DFT results

| Formula | System | Functional | Remark | Result |
|---|---|---|---|---|
| interstitial H near SiO2-covered polar faces of Al0.25Ga0.75N | depth 3.6 Å in a-SiO2 from interface 2 (N-face Al0.25Ga0.75N (000-1) against SiO2), coordinated by 1 O at q = +1, by 1 Ga at q = -1, EF = E_VBM(Al0.25Ga0.75N), H2-molecule reference | HISS | one site in one model; not checked against measurements | defect formation energy in charge state +1 -3.59 eV |
| OOH on EtCp-precovered Mo(110) (2.3 EtCp/nm²) | surface cell area 1.75 nm² | r2SCAN+rVV10//rev-vdW-DF2 | the same calculation in rev-vdW-DF2 missed its lab check on clean surfaces; includes a transfer of charge that depends on the cell, and is probably overstated; an adsorbed state may be short-lived; only a state on top of the layer, and a chemisorbed one may have been missed | formation energy relative to H2O(g) and H2(g) 4.61 eV |
| COOH* on Rh(100) | - | rev-vdW-DF2 | this method missed its lab check | ΔEf (vs. H2O(g), CH4(g), H2(g)) 0.93 eV |
| Hf(CH3NCH2)(N(CH3)2)2Cp adsorbed on Hf/N-terminated HfN(100) | - | r2SCAN+rVV10//rev-vdW-DF2 | the same calculation in rev-vdW-DF2 missed its lab check; some starts fell apart, so it may be short-lived | formation energy relative to Hf(s), CH4(g), NH3(g) and H2(g) 6.83 eV |
| AlCl3I adsorbate on Al/Cu-terminated η2-CuAl(001) slab (axes b < c < a) | - | rev-vdW-DF2 | this method missed its lab check; some starts fell apart, so it may be short-lived | formation energy relative to Al(s), HCl(g), HI(g) and H2(g) -6.78 eV |
| SiCl adsorbate on the silicon-terminated (10-12) face of TaSi2 already covered by 11.8 additional silicon atoms per square nanometer | surface cell area 1.53 nm² | optB88-vdW//rev-vdW-DF2 | the same calculation in rev-vdW-DF2 missed its lab check on clean surfaces; the surface itself rearranges; the layer rearranges into a higher form than its reference, and a lower one may exist | ΔEf (vs. SiH4(g), HCl(g), H2(g)) -1.38 eV; adsorption energy relative to that on the clean surface (positive = destabilized) 0.09 eV |
| H interstitial near the amorphous La2O3/amorphous HfO2 interface | 2.6 Å into the amorphous HfO2 from interface 1, bonded to 1 O in charge +1 and to 1 Hf + 2 La in charge -1, EF at the VBM of amorphous La2O3, vs. H2 molecules | HSE06 hybrid DFT | one site in one model; not converged with the cell's size; not checked against measurements | defect formation energy in charge state +1 -2.50 eV |
| CNH2 on Al/Ru-terminated RuAl(110) | - | rev-vdW-DF2 | this method missed its lab check | ΔEf (vs. CH4(g), NH3(g), H2(g)) 0.56 eV |
| SiH3SiH2 adsorbed on Ru(10-15) precovered with 2.4 Me-amd per nm² | 1.69 nm² cell, Me-amd: N,N'-dimethylacetamidinate | optB88-vdW//rev-vdW-DF2 | the same calculation in rev-vdW-DF2 missed its lab check on clean surfaces; an adsorbate has partly split; an adsorbed state may be short-lived | formation energy relative to SiH4(g) and H2(g) -3.40 eV |
| an O vacancy near the interface of orthorhombic HfO2(100) on amorphous SiO2 | 0.6 Å into the amorphous SiO2 from interface 1, at a site bonded to 1 Hf + 1 Si, Fermi level at the VBM of orthorhombic HfO2, against O2 molecules | HISS | one site in one model; not checked against measurements | defect formation energy in charge state +2 -2.77 eV; defect formation energy in charge state +1 2.01 eV; defect formation energy in charge state 0 5.53 eV; defect formation energy in charge state -1 11.89 eV |
| interstitial O near the interface of SiO2 on the polar faces of 4H-SiC | 2.0 Å into the amorphous SiO2 from interface 2, the C face, (000-1), of 4H-SiC against SiO2, bonded to 1 O + 1 Si at charge 0, bonded to 2 Si at charge -2, Fermi level at the VBM of 4H-SiC, against O2 molecules | HISS | one site in one model; its rebonding leaves an atom further out short of a bond; not converged with the cell's size; its depth differs with its charge; not checked against measurements | defect formation energy in charge state -2 5.36 eV |
| O_N substitutional defect near the Al2O3/GaN(0001) interface | 1.1 Å into the GaN from interface 2, the N face, (000-1), of GaN against Al2O3, at a site bonded to 1 Al + 3 Ga, Fermi level at the VBM of GaN, against O2 molecules and N2 molecules | HISS | one site in one model; not checked against measurements | defect formation energy in charge state +1 -5.29 eV; defect formation energy in charge state -1 3.74 eV |
| adsorbed SiH3 on the silicon-terminated (111) surface of C54-phase TiSi2 already bearing 5.9 iodine adatoms per square nanometer | surface cell area 1.36 nm² | optB88-vdW//rev-vdW-DF2 | the same calculation in rev-vdW-DF2 missed its lab check on clean surfaces; the surface itself rearranges; the layer has a lower arrangement that the search missed | formation energy relative to SiH4(g) and H2(g) -0.25 eV; adsorption energy relative to that on the clean surface (positive = destabilized) 0.09 eV |
| Cl interstitial in low-density amorphous InGaZnO4 (5.24 g/cm³) | at a site hosting a chloride anion at q = -1, Cl coordinated to Zn (2.39 Å) and In (2.79 Å), EF = EC, ½Cl2 reference | DD-PBE0 | a learned potential made the glass; not checked against measurements; one site in one model | formation energy in charge state -1 -2.06 eV |
| atomic Al adsorbed on Al-terminated Ni2Al3(10-11) | - | RPBE//rev-vdW-DF2 | the same calculation in rev-vdW-DF2 missed its lab check | formation energy, Al(s) reference -0.10 eV |
| CHCHO* on Ir(100) | - | RPBE//rev-vdW-DF2 | the same calculation in rev-vdW-DF2 missed its lab check | ΔEf (vs. CH4(g), H2O(g), H2(g)) 2.69 eV |